{"formula": "KC2N2I", "sg": "C2/m", "xc": "r2SCAN meta-GGA", "highest zone-centre vibrational wavenumber excluding the longitudinal-optical (LO) shift [1/cm]": 2179, "position of the strongest Raman peak between 120 and 400 cm⁻¹ [1/cm]": 347, "absolute Raman efficiency of the dominant line in the 120–400 cm⁻¹ window [10⁻⁹ per cm and steradian]": 70.8, "combined scattering efficiency of all Raman peaks from 120 to 400 cm⁻¹ (longitudinal optical phonons omitted) [10⁻⁹ per cm and steradian]": 95.5, "Raman area ratio A_peak/A_total (strongest peak within 120–400 cm⁻¹ over full spectrum) [%]": 13}